We ran PBEsol on the (100) surface of InGa4 (space group P4/nbm) (5.7 Å film) and found that its average nearest-neighbor distance ⟨dNN⟩ is 2.671 Å, its vertical distance between the film's topmost and bottommost nuclei is 4.549 Å and its shortest interatomic distance is 2.589 Å.
When the (111) surface of L12 Pd3Fe (space group Pm-3m) (8.8 Å film) is calculated with PBEsol, the average nearest-neighbor distance ⟨dNN⟩ is 2.605 Å, the vertical distance between the film's topmost and bottommost nuclei is 6.649 Å and the shortest interatomic distance is 2.594 Å.
We ran PBE on PdAgCuIn (11-20) (space group P3m1) (4.6 Å slab) and found that its average nearest-neighbor distance ⟨dNN⟩ is 2.615 Å, its vertical distance between the film's topmost and bottommost nuclei is 3.832 Å and its shortest interatomic distance is 2.414 Å.
We ran PBEsol on CsCl-type MgAu (1 1 0) (11.5 Å slab) and found that its average nearest-neighbor distance ⟨dNN⟩ is 2.796 Å, its vertical distance between the film's topmost and bottommost nuclei is 9.347 Å and its shortest interatomic distance is 2.756 Å.